Simulation summary

formula  symmetry  case  functional  average volume per atom [Å³/atom]
GeLa2Ru2Si  P4mm  at a pressure of 8 GPa  DFT-LDA  19.1